Simulation summary

* one gallium atom incorporated on the silicon sublattice in the outermost plane of the silicon-terminated (011) face of IrSi, cell edges b₀ < a₀ < c₀: rev-vdW-DF2 (remark: this method missed its lab check on pure metals) energy change on replacing one silicon atom with gallium drawn from gaseous GaH3 less 3/2 H2, the removed atom going to solid silicon -1.25 eV, segregation energy relative to the equivalent site 4.5 Å below the surface (negative if this site is favored) -0.64 eV
* substitutional Cu on the W site in amorphous W4N, mean of the per-site values: RPBE on r2SCAN geometries (remark: not checked against measurements; a learned potential made the glass) ΔE_sub, reference: bulk Cu, bulk W 0.60 eV
* one magnesium atom incorporated in MnP-type RhSi at the rhodium lattice site 0.5 Å below the (011) surface terminated by silicon, off-site relaxation of Mg, indices for a cell with b < a < c: BEEF-vdW on rescaled rev-vdW-DF2 geometries (remark: the same calculation in rev-vdW-DF2 missed its lab check on pure metals) Mg_Rh defect formation energy with chemical potentials from solid Mg and solid Rh 1.29 eV, segregation energy relative to the equivalent site 3.3 Å below the surface (negative if this site is favored) -0.46 eV
* substitutional Mo at a site 3.9 Å below the Pd(100) surface: r2SCAN+rVV10 on rescaled rev-vdW-DF2 geometries (remark: the same calculation in rev-vdW-DF2 missed its lab check on pure metals) Mo_Pd defect formation energy with chemical potentials from solid Mo and solid Pd -1.29 eV